triclinic Mg3ZnGe2Si2O12 (P1, no. 1) | LAK | formation energy -2.6 eV/atom
monoclinic Fe4Pt3Ni (C2/m, no. 12) | EAM (force field) | shear modulus (Hill average) 46.72 GPa | Young's modulus (Hill average) 129.3 GPa | Poisson's ratio (Hill average) 0.383 | longitudinal speed of sound in a polycrystal 4.108 km/s | transverse speed of sound in a polycrystal 1.786 km/s | elastic Debye temperature 260.2 K